Relaxed structures from a DFT study of vanadium (V, which isn't a vacancy) on Si's site next to interstitial C in SiC (P63mc); 4H polytype

They can include metastable forms, forms that only their symmetry keeps from distorting, and reference structures, such as a clean host or a free molecule. Many lattices were held, and may come from another functional. Learned potentials proposed many of the starting structures, and made any amorphous part.

A supercell with the defect (49 C, 47 Si and 1 V atoms, net moment 1 μB), relaxed in r2SCAN:
97
Lattice="9.2337 5.3311 0 -9.2337 5.3311 0 0 5.3311 10.0772" pbc="T T T"
Si -1.538 2.669 0.005
Si 4.629 2.68 0.01
Si -3.055 5.332 0.013
Si 0.004 5.329 0.005
Si 3.078 5.329 0.021
Si 6.162 5.342 0.005
Si 9.226 5.329 0.002
Si -1.531 8.001 0.005
Si 1.528 7.993 0
C -1.541 2.665 1.893
C 1.535 2.65 1.877
C -6.152 5.331 1.863
C -3.073 5.333 1.892
C -0.012 5.331 1.883
C 3.075 5.328 1.934
C 6.164 5.336 1.886
C -4.615 7.988 1.883
C -1.539 7.996 1.893
C 1.524 8 1.876
C 4.626 8.004 1.878
C -0.002 10.659 1.885
Si -0.005 1.768 2.521
Si -4.614 4.449 2.515
Si -1.544 4.439 2.528
Si 1.502 4.417 2.521
Si 4.647 4.423 2.509
Si -6.158 7.104 2.514
Si -3.075 7.107 2.524
Si -0.002 7.103 2.524
Si 3.075 7.144 2.502
Si 6.155 7.108 2.526
Si -1.534 9.771 2.524
Si 1.54 9.776 2.511
C -1.572 4.436 4.415
C 1.408 4.363 4.37
C -6.164 7.105 4.412
C -3.073 7.1 4.416
C -0.002 7.098 4.418
C 6.151 7.105 4.421
C 3.079 7.248 4.358
C -4.498 9.704 4.363
C -1.519 9.765 4.412
C 1.535 9.783 4.407
C 4.622 9.796 4.406
C -0.021 12.41 4.41
V 3.101 5.347 4.863
Si -3.085 5.338 5.036
Si -0.032 5.31 5.037
Si -7.729 7.974 5.034
Si -4.614 7.981 5.037
Si -1.539 7.995 5.037
Si 1.53 8.009 5.034
Si 4.629 8.027 5.044
Si 7.69 7.994 5.036
Si -3.049 10.659 5.044
Si 0.005 10.652 5.034
Si 3.076 10.661 5.034
C 3.754 5.727 6.562
C -6.624 10.389 6.827
C -0.104 5.321 6.926
C -4.636 8.016 6.931
C -1.545 8.003 6.927
C 1.549 7.97 6.93
C 4.688 8.122 6.938
C 0.033 10.63 6.924
C -2.939 10.662 6.935
C 3.08 10.654 6.927
C 6.144 10.708 6.926
C 1.478 13.24 6.927
C -1.538 13.328 6.928
Si -1.581 6.243 7.559
Si 1.384 6.207 7.574
Si -6.246 8.756 7.576
Si -3.074 8.901 7.566
Si -0.001 8.874 7.559
Si 3.091 8.885 7.57
Si 6.198 8.963 7.565
Si -1.455 11.55 7.562
Si 1.537 11.503 7.562
Si 4.605 11.557 7.562
Si -4.289 11.743 7.624
Si -0.02 14.206 7.555
C 1.527 6.221 9.446
C -0.001 14.22 9.449
C -1.543 6.23 9.453
C -6.16 8.872 9.451
C -3.077 8.893 9.456
C -0.001 8.885 9.454
C 3.08 8.885 9.465
C 6.17 8.902 9.46
C 1.543 11.542 9.462
C -4.581 11.57 9.457
C -1.522 11.558 9.454
C 4.614 11.551 9.461
Si -6.15 10.665 10.035
Si -4.611 7.998 10.076
Si 1.537 7.993 10.076

A supercell with the defect (49 C, 47 Si and 1 V atoms, net moment 1 μB), relaxed in HSE06:
97
Lattice="9.2337 5.3311 0 -9.2337 5.3311 0 0 5.3311 10.0772" pbc="T T T"
Si -4.61 2.667 0
Si -1.538 2.669 0.005
Si 4.629 2.682 0.012
Si -3.054 5.332 0.014
Si 0.003 5.329 0.004
Si 3.079 5.33 0.023
Si 6.162 5.343 0.005
Si 9.227 5.329 0.002
Si -1.532 8.001 0.005
Si 1.528 7.993 0.001
C 1.535 2.649 1.876
C -1.54 2.665 1.893
C -6.152 5.331 1.865
C -3.073 5.333 1.893
C -0.012 5.331 1.881
C 3.075 5.328 1.936
C 6.165 5.336 1.885
C -4.614 7.989 1.884
C -1.539 7.996 1.893
C 1.524 8.001 1.876
C 4.627 8.004 1.878
C -0.002 10.659 1.885
Si -0.005 1.768 2.522
Si -4.614 4.449 2.516
Si -1.544 4.439 2.528
Si 1.5 4.416 2.518
Si 4.648 4.424 2.512
Si -6.158 7.105 2.515
Si -3.075 7.107 2.525
Si -0.002 7.103 2.523
Si 3.075 7.145 2.504
Si 6.155 7.108 2.526
Si -1.534 9.771 2.525
Si 1.54 9.776 2.512
C -1.574 4.436 4.415
C 1.399 4.358 4.366
C -6.163 7.106 4.412
C -3.072 7.1 4.417
C -0.001 7.098 4.418
C 6.152 7.105 4.421
C 3.082 7.248 4.359
C -4.496 9.707 4.365
C -1.518 9.765 4.413
C 1.536 9.783 4.408
C 4.623 9.797 4.407
C -0.022 12.408 4.411
V 3.086 5.338 4.856
Si -3.085 5.338 5.035
Si -0.033 5.309 5.034
Si -7.73 7.974 5.032
Si -4.612 7.984 5.035
Si -1.539 7.996 5.035
Si 1.533 8.009 5.032
Si 4.628 8.026 5.041
Si 7.69 7.994 5.035
Si -3.05 10.658 5.041
Si 0.005 10.651 5.033
Si 3.077 10.661 5.033
C 3.75 5.724 6.563
C -6.621 10.388 6.812
C -0.1 5.321 6.925
C -4.635 8.015 6.932
C -1.544 8.003 6.927
C 1.549 7.971 6.93
C 4.685 8.118 6.938
C 0.032 10.631 6.924
C -2.945 10.661 6.934
C 3.08 10.655 6.928
C 6.145 10.707 6.926
C 1.48 13.243 6.926
C -1.539 13.328 6.928
Si -1.579 6.242 7.559
Si 1.385 6.21 7.575
Si -6.242 8.754 7.579
Si -3.073 8.899 7.567
Si -0.001 8.874 7.559
Si 3.09 8.886 7.571
Si 6.197 8.962 7.565
Si -1.457 11.55 7.562
Si 1.537 11.504 7.563
Si 4.605 11.557 7.563
Si -4.288 11.745 7.631
Si -0.019 14.207 7.555
C 1.529 6.22 9.446
C -0.001 14.22 9.448
C -1.542 6.23 9.453
C -6.159 8.874 9.452
C -3.076 8.893 9.456
C 0 8.885 9.453
C 3.081 8.885 9.466
C 6.169 8.901 9.459
C 1.543 11.543 9.462
C -4.581 11.571 9.461
C -1.523 11.559 9.453
C 4.614 11.551 9.462
Si -6.149 10.665 10.039
Si 1.537 7.994 10.075

A supercell with the defect (49 C, 47 Si and 1 V atoms, net moment 1 μB), relaxed in PBEsol:
97
Lattice="9.2337 5.3311 0 -9.2337 5.3311 0 0 5.3311 10.0772" pbc="T T T"
Si -1.539 2.669 0.006
Si 4.628 2.68 0.009
Si -3.056 5.331 0.013
Si 0.003 5.329 0.004
Si 3.078 5.329 0.021
Si 6.161 5.342 0.005
Si 9.227 5.329 0.001
Si -1.532 8.001 0.006
C 1.535 2.649 1.878
C -1.541 2.664 1.894
C -6.153 5.33 1.864
C -3.073 5.332 1.894
C -0.012 5.331 1.884
C 3.074 5.328 1.934
C 6.164 5.336 1.887
C -4.616 7.987 1.884
C -1.54 7.996 1.894
C 1.522 8 1.876
C 4.626 8.003 1.879
C -0.002 10.659 1.886
Si -0.005 1.768 2.522
Si -4.615 4.448 2.517
Si -1.544 4.439 2.529
Si 1.503 4.417 2.519
Si 4.645 4.423 2.507
Si -6.159 7.103 2.516
Si -3.076 7.107 2.526
Si -0.003 7.103 2.525
Si 3.073 7.143 2.499
Si 6.154 7.108 2.528
Si -1.535 9.771 2.526
Si 1.539 9.775 2.512
C -1.571 4.436 4.416
C 1.416 4.367 4.373
C -6.165 7.103 4.413
C -3.075 7.101 4.417
C -0.004 7.098 4.42
C 6.151 7.105 4.423
C 3.076 7.242 4.359
C -4.505 9.705 4.364
C -1.523 9.766 4.413
C 1.535 9.781 4.408
C 4.622 9.792 4.407
C -0.02 12.411 4.411
V 3.102 5.348 4.843
Si -3.085 5.337 5.038
Si -0.031 5.311 5.04
Si -7.727 7.974 5.036
Si -4.617 7.979 5.04
Si -1.541 7.996 5.038
Si 1.527 8.008 5.037
Si 4.629 8.021 5.049
Si 7.691 7.994 5.037
Si -3.054 10.661 5.049
Si 0.004 10.652 5.036
Si 3.076 10.658 5.035
C 3.768 5.737 6.533
C -6.62 10.391 6.801
C -0.104 5.32 6.926
C -4.634 8.016 6.933
C -1.544 8.004 6.928
C 1.551 7.971 6.931
C 4.688 8.127 6.939
C 0.035 10.628 6.924
C -2.937 10.658 6.936
C 3.081 10.654 6.927
C 6.145 10.711 6.926
C 1.477 13.24 6.927
C -1.538 13.328 6.928
Si -1.58 6.245 7.561
Si 1.389 6.207 7.571
Si -6.243 8.76 7.573
Si -3.074 8.9 7.566
Si 0 8.873 7.56
Si 3.09 8.885 7.571
Si 6.202 8.965 7.567
Si 1.539 11.502 7.564
Si -1.453 11.551 7.563
Si 4.604 11.559 7.563
Si -4.286 11.746 7.627
Si -0.018 14.207 7.555
C 1.529 6.22 9.445
C -0.001 14.22 9.448
C -1.542 6.23 9.454
C -6.16 8.874 9.45
C -3.077 8.892 9.456
C -0.001 8.885 9.454
C 3.08 8.885 9.465
C 6.169 8.9 9.46
C 1.543 11.542 9.462
C -4.585 11.568 9.459
C -1.524 11.558 9.454
C 4.613 11.55 9.461
Si -6.15 10.664 10.037
Si -4.611 7.998 10.076
Si 1.537 7.993 10.075
Si 1.528 13.325 10.076

A supercell with the defect (49 C, 47 Si and 1 V atoms, net moment 1 μB), relaxed in RPBE:
97
Lattice="9.2337 5.3311 0 -9.2337 5.3311 0 0 5.3311 10.0772" pbc="T T T"
Si -1.539 2.669 0.006
Si 4.628 2.68 0.008
Si -3.055 5.332 0.013
Si 0.003 5.329 0.004
Si 3.078 5.329 0.022
Si 6.162 5.343 0.005
Si 9.227 5.33 0.001
Si -1.531 8.001 0.006
C 1.535 2.649 1.877
C -1.541 2.664 1.894
C -6.153 5.33 1.864
C -3.073 5.332 1.893
C -0.013 5.331 1.883
C 3.075 5.328 1.937
C 6.165 5.336 1.886
C -4.616 7.986 1.883
C -1.54 7.996 1.894
C 1.521 8 1.875
C 4.627 8.003 1.878
C -0.002 10.659 1.885
Si -0.005 1.768 2.522
Si -4.615 4.448 2.516
Si -1.544 4.439 2.529
Si 1.501 4.416 2.518
Si 4.647 4.422 2.507
Si -6.158 7.103 2.515
Si -3.076 7.106 2.525
Si -0.003 7.103 2.525
Si 3.074 7.145 2.498
Si 6.154 7.108 2.527
Si -1.534 9.771 2.525
Si 1.539 9.776 2.512
C -1.572 4.435 4.415
C 1.408 4.363 4.37
C -6.165 7.104 4.412
C -3.073 7.099 4.417
C -0.003 7.098 4.419
C 6.15 7.104 4.422
C 3.076 7.252 4.356
C -4.497 9.7 4.361
C -1.521 9.766 4.413
C 1.534 9.783 4.407
C 4.622 9.794 4.407
C -0.022 12.41 4.41
V 3.101 5.347 4.844
Si -3.085 5.337 5.037
Si -0.033 5.311 5.039
Si -7.728 7.973 5.036
Si -4.615 7.978 5.039
Si -1.541 7.996 5.037
Si 1.527 8.01 5.036
Si 4.628 8.024 5.048
Si 7.69 7.993 5.037
Si -3.052 10.659 5.047
Si 0.003 10.652 5.035
Si 3.076 10.66 5.034
C 3.767 5.736 6.543
C -6.621 10.39 6.813
C -0.105 5.32 6.926
C -4.634 8.016 6.933
C -1.544 8.004 6.927
C 1.551 7.971 6.931
C 4.688 8.128 6.939
C 0.034 10.628 6.924
C -2.936 10.658 6.935
C 3.081 10.654 6.927
C 6.144 10.71 6.926
C 1.476 13.239 6.927
C -1.539 13.327 6.928
Si -1.58 6.245 7.561
Si 1.387 6.208 7.572
Si -6.243 8.757 7.575
Si -3.074 8.9 7.567
Si 0 8.873 7.56
Si 3.09 8.886 7.571
Si 6.202 8.965 7.567
Si 1.538 11.502 7.564
Si -1.453 11.551 7.563
Si 4.604 11.558 7.563
Si -4.282 11.748 7.629
Si -0.019 14.207 7.555
C 1.529 6.221 9.446
C -0.001 14.22 9.448
C -1.542 6.231 9.454
C -6.159 8.873 9.451
C -3.077 8.892 9.456
C -0.001 8.885 9.454
C 3.08 8.885 9.466
C 6.169 8.901 9.46
C 1.544 11.542 9.463
C -4.584 11.568 9.459
C -1.524 11.559 9.454
C 4.613 11.55 9.462
Si -6.15 10.664 10.037
Si -4.611 7.998 10.075
Si 1.537 7.993 10.075
Si 1.528 13.325 10.076
